crystal	space group	system	functional	remark	result
HfZrS2Se2	Cm, monoclinic	two-dimensional structure, layer number N = 1	PBE+D3(BJ)	-	energy of cleavage 0.41 J m-2
BeMgO2	P3m1	(11-20) surface, 4.5 Å film	PBEsol	-	EA 2.25 eV
Heusler TiFe2Sn (110) surface	Fm-3m, cubic	4.2 Å thick film	r2SCAN	doubtful	magnetization M 0.86 μB/atom
delta-TiH2	Fm-3m, cubic	neutral point defect Vac_Ti, cell size N_atoms = 48	PBEsol	-	near-Fermi-level density of states (DOS, window half-width ≈ 0.4 eV) 0.406 states/eV per atom
Sn3SiS8	-	two-dimensional structure	optB86b-vdW	-	EA 5.49 eV
InGaSe2	P3m1, trigonal	two-dimensional structure, layer number N = 1	HSE06@PBE	-	theoretical bandgap energy 2.35 eV
GaAl2P2As (010) surface	Imm2, orthorhombic	5.9 Å thick film	LDA	-	valence band maximum below the vacuum level 5.63 eV
MgCdZnTe3	P3m1	B substituting for Zn, 1 in 4	PBE	doubtful: the moment doesn't fit the electron count, so bands are partly filled on this k-mesh	total magnetic moment per cell 0.556 μ_B; largest atomic spin magnetic moment 0.122 μ_B
Ga2AlSbAs2	I-4m2, tetragonal	-	r2SCAN	-	a-axis lattice constant 4.130 angstrom; lattice parameter c 17.40 angstrom; theoretical density 4.902 g cm⁻³; ⟨d_NN⟩ 2.503 angstrom; minimum distance between any two atoms 2.477 angstrom
AlIn3	I4/mmm, tetragonal	-	PET-MAD-S 1.6 (machine-learned potential)	-	elastic constant C11 37.82 GPa; elastic constant C12 56.62 GPa; elastic constant C13 43.16 GPa; elastic constant C33 51.70 GPa; elastic constant C44 4.54 GPa
Al3P2As (11-20) surface	P3m1, trigonal	9.9 Å thick film	PBE	-	EA 4.61 eV
Hf3CN2 (10-10) surface	P-3m1, trigonal	8.4 Å thick film	PBE	-	near-Fermi-level density of states (DOS, window half-width ≈ 0.2 eV) 0.354 states/eV per atom
TiSiC2	R3m, rhombohedral	point defect B_C (next to 1 Si and 3 Ti), substituted fraction x = 1/14	PBEsol	-	substitution energy E_sub 2.33 eV
Al5GaAs6 (10-10) surface	P31m, trigonal	18.2 Å thick film	AM05	-	valence band maximum below the vacuum level 5.10 eV
PtPd2	P-3m1	Ru substituting for Pd (next to 12 Pd), 1 in 16	r2SCAN+rVV10	doubtful: it includes the strain energy of another functional's geometry	substitution energy E_sub 0.65 eV
WMoN2	Cm, monoclinic	-	AM05	-	near-Fermi-level density of states (DOS, window half-width ≈ 0.4 eV) 0.455 states/eV per atom
MgZnO2	R-3m, rhombohedral	neutral point defect Vac_Zn, 32-atom host supercell, chemical potentials taken from the elemental phases	SevenNet-l3i5 (machine-learned potential)	-	energy of formation 4.09 eV
NbW3 (010) surface	Cmmm, orthorhombic	4.5 Å thick film	r2SCAN	-	E_vac − E_F 4.58 eV
InGaPAs	P3m1, trigonal	point defect Sn_As (next to 3 Ga and 1 In), 25% Sn-doped	PBEsol	-	a-axis lattice constant 4.072 angstrom; lattice parameter c 13.75 angstrom; average of the 4 shortest interatomic distances from the doping site 2.696 angstrom; ΔV_atom/V_atom 2.641 %
CdP2	I4122, tetragonal	-	PET-OMat-S+D3(BJ) (machine-learned potential)	-	shear modulus (VRH average) 24.47 GPa; modulus of elasticity (Hill average) 62.83 GPa; elastic constant C11 53.24 GPa; elastic constant C12 40.63 GPa; elastic constant C13 39.98 GPa; elastic constant C33 107.0 GPa
Mg4GeSiO8	P3m1, trigonal	neutral point defect Ge_i, 28-atom host supercell, chemical potentials taken from the elemental phases	LDA	doubtful: it includes the strain energy of another functional's geometry	energy of formation 3.81 eV
L10 NiFe (110) surface	-	5.2 Å thick film	r2SCAN	-	E_vac − E_F 4.65 eV
In2Ga3As3Sb2	Cm	neutral Ga-on-Sb antisite (next to 3 Ga and 1 In), 30-atom cell, from the pure elements	LAK	doubtful: it includes the strain energy of another functional's geometry	energy of formation 1.20 eV
CdI2-type PtO2	-	two-dimensional structure, 4L	r2SCAN	-	orientationally averaged effective hole mass (harmonic average) 1.989 m₀